Calculated properties

hexagonal La2O3 in P-3m1, Al on La's site next to a vacancy of O, charge -2, spin 1, on the O site with 4 La at a mean 2.39 Å, about C1 symmetry, nucleus: La with 6 O at 2.35 to 2.84 Å, 3.83 Å from the atom with the most spin by HSE06 hybrid DFT (remark: hardly checked against measurements for such a metal; the ground state is unsure; probably depends on the cell's size; the orbital term is left out, and may be large; the isotropic part lacks core polarization) => isotropic part of the ¹³⁹La hyperfine tensor 58.1 MHz, lanthanum-139 axial hyperfine parameter b (with A∥ = a + 2b) 2.75 MHz